DFT results

Task: estimate the HSE06 result for substitutional Ga on the Zr site in baddeleyite (ZrO2) (charge +1, spin 1, about C1 symmetry, nucleus: O with 1 Ga at 1.98 Å and 3 Zr at 2.24 to 2.41 Å, 2.86 Å from the atom with the most spin) (remark: a lower, rearranged state exists).
Answer: ¹⁷O principal hyperfine coupling constant (smallest in magnitude) -0.18 MHz, intermediate-magnitude principal value of the ¹⁷O hyperfine tensor 1.65 MHz, largest-magnitude principal value of the ¹⁷O hyperfine tensor -11.8 MHz and A_iso^core(¹⁷O) 3.99 MHz